Simulation summary

- HgZnTe₂ in Pna2₁, (010) face, 8.9 Å thick film: DFT-HSE06 surface energy σ 0.15 J m⁻²
- SnSe₃ in P2₁/m, (010) face, 8.2 Å thick film: DFT-r2SCAN surface energy σ 0.21 J m⁻²
- KPdH in Cmcm, (100) surface, 8.2 Å film: r2SCAN+SOC (remark: doubtful: it includes the strain energy of another functional's geometry) surface energy σ 0.35 J m⁻²
- Mg₄SnSb in P4/mmm, (101) face, 7.8 Å thick film: DFT-HSE06 (remark: doubtful: it includes the strain energy of another functional's geometry) surface energy σ 0.39 J m⁻²